{"formula": "LaGaMoO6", "sg": "Pna21", "xc": "r2SCAN", "energy of formation [eV per atom]": -2.6}
{"formula": "CoGa2O5", "sg": "P-1", "xc": "r²SCAN+U", "energy of formation [eV per atom]": -1.6}
{"formula": "trigonal NaScGaZr2N5", "sg": "P3m1, trigonal", "xc": "r2SCAN", "energy of formation [eV per atom]": -1.5}
{"formula": "hexagonal Th2OsAl3 intermetallic", "sg": "P6_3/mmc, hexagonal", "xc": "r2SCAN", "energy of formation [eV per atom]": -0.5}